Computed values

Task: estimate the BLYP result for the cesium indium hydride Cs2InH5 (P4/mmm) ([110] axis strained by +2%, remaining dimensions unchanged) (remark: doubtful).
Answer: hole effective mass (harmonic mean over directions) 0.876 m_e